Simulation summary

C54 TiSi2(001) / 7 atomic planes of N-terminated rock-salt TiN(111) / bcc Mo(110) junction, bottom → top, 7:18:20 in-plane cells, strain ε_max = 3.1%, twist between close-packed rows θ_12 = 15° and θ_23 = 0°, a < b < c by PBEsol + Landauer transport (remark: the same calculation in r2SCAN missed its lab check on sharp joins of pure metals; an idealized interface; may not be converged; a lower structure may exist) → specific resistance 3.77 fΩ m², mean electron reflection probability (incident from the lower TiSi2) 62.7 %, mean electron reflection probability (incident from the upper Mo) 84.0 %, Landauer conductance per area 0.1944 ×10¹⁵ S/m²
a single Cu adatom on one layer of pseudomorphic Pt on Ir(111) by transition-state theory on RPBE with r2SCAN+rVV10's prefactor (remark: not checked against measurements; the added element's arrangement is assumed) → rate per path of hopping in the easiest direction (25 °C) 1e+10 s⁻¹, rate per path of hopping in the easiest direction (100 °C) 3e+10 s⁻¹, rate per path of hopping in the easiest direction (250 °C) 1.1e+11 s⁻¹
RhSi (space group Pnma), off-center H on Si's site by LAK + defect scattering theory (remark: not checked against measurements; only the initial slope, as a whole at.% may add far less; may not be converged with the cell's size) → residual resistivity in the dilute limit (averaged over directions) 210 μΩ cm per at.%
TiSi₂ (space group Fddd), free-standing (001) slab, 1.07 nm thick,, slab of 5 atomic planes, indexed with a shortest and c longest by PBEsol on rescaled r2SCAN geometries (remark: functionals differ widely on its moments) → density of states at the Fermi level 0.448 states/(eV atom)
AbC/AcB structure of antiparallel (AP) bilayer PtS₂, out-of-plane pressure of 4 GPa, stacking labeled bottom to top, anions in uppercase by rev-vdW-DF2 (remark: not checked against measurements; sensitive to the choice of valence shells) → interlayer spacing between the facing atomic planes 2.448 Å
baddeleyite-type HfO₂, point defect Tiᵢ, charge -1, spin 1/2, about C1 symmetry, nucleus: Hf with 7 O at 2.03 to 2.25 Å, 5.15 Å from the atom with the most spin by DD-PBE0 on HSE06 geometries (remark: hardly checked against measurements for such a metal; the orbital term is left out, and may be large; the isotropic part lacks core polarization) → isotropic ¹⁷⁷Hf hyperfine coupling a 14.9 MHz, axial ¹⁷⁷Hf hyperfine coupling b (A∥ = a + 2b) 0.44 MHz
amorphous InGaZnO4 (cooled at 270 K/ps), O atom (neighbours Ga at 1.83 Å (which has 4 O), Ga at 1.86 Å (3 O), Zn at 1.97 Å (4 O); 3.02 Å from the defect) at an O vacancy (charge 0; the missing O was bonded to 1 In, 1 Ga and 1 Zn; nearest metals Zn at 1.3 Å, Ga at 2.0 Å, In at 2.4 Å, Ga at 3.2 Å and Ga at 3.5 Å) by LAK with a full core hole on r2SCAN geometries (remark: such values missed their lab check; a learned potential made the glass) → shift of the onset of the O K-edge absorption (relative to the same atom without the defect) -0.27 eV, shift of the centroid of the O K-edge absorption (relative to the same atom without the defect) 0.11 eV
polar orthorhombic (Pca21) Hf0.5Zr0.5O2 with Sc on 12.5% of the cation sites and compensating vacancies on 3.12% of the O sites, (001) film at -2% biaxial strain, one quasi-random Hf14Zr14Sc4O62 cell by DFT-LDA (remark: not checked against measurements; the polar phase is strongly distorted) → mean static permittivity (at fixed strain) 29.1, static permittivity normal to the film (at fixed strain) 40.6, mean optical permittivity 5.27, static permittivity along the long axis a (at fixed strain) 20.8, static permittivity along b (at fixed strain) 25.8, static permittivity along the polar axis c (at fixed strain) 40.6